Calculated properties

r²SCAN with HSE06 band edges run on BaZnGaF7 [P21/c], O on F's site, site 4e at 0.02 0.52 0.73 finished: emission bandwidth at 300 K for electron capture by a center of charge 0 = 0.82 eV
r²SCAN with HSE06 band edges run on Ba3Ca2Si2N6 [#15], point defect Cr_Ca (remark: further charges may be stable) finished: emission bandwidth at 300 K for electron capture by a center of charge +2 = 0.58 eV
r²SCAN with HSE06 band edges run on BaMgO2 [#63], point defect Li_Mg (remark: further charges may be stable) finished: emission bandwidth at 300 K for electron capture by a center of charge 0 = 0.56 eV
r²SCAN with HSE06 band edges run on AlV3O9 [#15], point defect Mg_Al finished: emission bandwidth at 300 K for electron capture by a center of charge 0 = 0.61 eV
r²SCAN with HSE06 band edges run on NaNdTiO4 [P4/nmm], Na on Nd's site (remark: The perfect crystal gains by a distortion that a defect or a carrier set off in another calculation, so it is probably unstable at 0 K, and these numbers are for the undistorted form) finished: emission bandwidth at 300 K for electron capture by a center of charge -1 = 0.61 eV
r²SCAN with HSE06 band edges run on Mg8B5N10I [#74], point defect V_Mg, site multiplicity 8, Wyckoff letter i, coordinates 0.2, 0.25, 0.03 finished: emission bandwidth at 300 K for electron capture by a center of charge -1 = 0.63 eV
r²SCAN with HSE06 band edges run on Zn2AlO2N [#36], point defect C_N (remark: further charges may be stable) finished: emission bandwidth at 300 K for hole capture by a center of charge -1 = 0.53 eV
r²SCAN with HSE06 band edges run on calcium ferrite-type MgAl2O4 [#62], point defect Li_Mg (remark: further charges may be stable) finished: emission bandwidth at 300 K for electron capture by a center of charge 0 = 0.92 eV